DFT results

At the r2SCAN level, Zr5BBi3 in P63/mcm, no. 193 shows a mean Bader basin volume (Zr) of 16.5 Å³, a mean Bader basin volume (B) of 16.0 Å³ and a mean Bader basin volume (Bi) of 31.0 Å³. According to r2SCAN, Nb4GaB in P4/mcc, no. 124 has a mean Bader basin volume (Nb) of 16.0 Å³, a mean Bader basin volume (Ga) of 16.8 Å³ and a mean Bader basin volume (B) of 11.5 Å³.